Calculated properties

Q: What does r2SCAN+rVV10 give for AsMgS$_{3}$ (space group C2/m)?
A: The theoretical E$_{g}$ is 2.4 eV.

Task: estimate the r2SCAN result for Ag$_{3}$KSe$_{2}$ (space group C2/m).
Answer: electron occupation of the 3p subshell per potassium atom 6.0, band center ε_3p − E$_{VBM}$ of occupied K states -14.21 eV, electron occupation of the 4d subshell per silver atom 9.8, band center ε_4d − E$_{VBM}$ of occupied Ag states -4.02 eV, electron occupation of the 4p subshell per selenium atom 5.0 and band center ε_4p − E$_{VBM}$ of occupied Se states -2.57 eV

Q: What does r2SCAN+rVV10 give for C$_{15}$H$_{11}$NO$_{2}$S$_{6}$ (space group P-1)?
A: The distance between the nearest carbon and hydrogen atoms is 1.08 angstrom, the shortest C–C distance is 1.34 angstrom, the distance between the nearest carbon and nitrogen atoms is 1.34 angstrom, the distance between the nearest carbon and oxygen atoms is 1.36 angstrom and the distance between the nearest carbon and sulfur atoms is 1.73 angstrom.

Task: estimate the HSE06 result for BaF$_{4}$OV (space group Fdd2).
Answer: theoretical direct band gap 4.18 eV

Q: What does r2SCAN give for Al$_{4}$Au$_{2}$LaSi (space group P4/nmm)?
A: The C11 is 170 GPa, the C12 is 78.5 GPa, the C13 is 77.9 GPa, the C33 is 176 GPa, the C44 is 69.6 GPa and the C66 is 75.3 GPa.

Task: estimate the r2SCAN+U result for Ca$_{2}$CrO$_{7}$P (space group Cm).
Answer: distance between the nearest phosphorus and oxygen atoms 1.53 angstrom, distance between the nearest chromium and oxygen atoms 1.65 angstrom and distance between the nearest calcium and oxygen atoms 2.28 angstrom

Q: What does r2SCAN give for TiTaMo6 (space group P4/mmm)?
A: The density of electronic states at ε$_{F}$ is 0.56 per eV per atom.

Task: estimate the r2SCAN result for Ca$_{3}$LiN$_{5}$Si$_{2}$ (space group C2/c).
Answer: theoretical direct band gap 2.88 eV

Task: estimate the r2SCAN result for FePtRuV (space group Pmmm).
Answer: N(E$_{F}$) with SOC 0.70 per eV per atom and cohesive energy per atom with spin-orbit coupling (SOC) 5.46 eV atom⁻¹

Q: What does r2SCAN+U give for BiMn$_{2}$O$_{6}$Tl (space group R3)?
A: The hole effective mass m$_{h}$* in the (001) plane is 0.47 m_e and the hole effective mass along c is 0.90 m_e.

Q: What does r2SCAN give for Ir6InB5 (space group C2/m)?
A: The density of electronic states at ε$_{F}$ is 0.35 per eV per atom.

Task: estimate the r2SCAN result for IrPd2In4 (space group I4/mmm).
Answer: elastic shear modulus 31.6 GPa, E-modulus 87.5 GPa, negative ratio of transverse to axial strain 0.39, D$_{calc}$ 10.7 g/cm³, modulus of hydrostatic compression 129 GPa and universal anisotropy 3.1